| compound | space group | theory | lowest photon energy with direct absorption coefficient α_dir ≥ 1 μm⁻¹ [eV] | calculated onset–gap separation (E_onset − E_gap) [eV] | lowest photon energy with direct absorption coefficient α_dir ≥ 10 μm⁻¹ [eV] | α at 589 nm (direct transitions only) [per μm] | theoretical maximum power conversion efficiency of a 0.5 μm thick solar cell from direct absorption [%] |
|---|---|---|---|---|---|---|---|
| O6 Si2 Ti1 | C2/c | r2SCAN shifted to the HSE06 gap | 5.29 | 0.08 | 5.40 | 0.00 | 0.0 |
| Br1 F5 Pb2 Ra1 | P4/nmm | r2SCAN shifted to the HSE06 gap | 4.61 | 0.36 | 5.01 | 0.00 | 0.0 |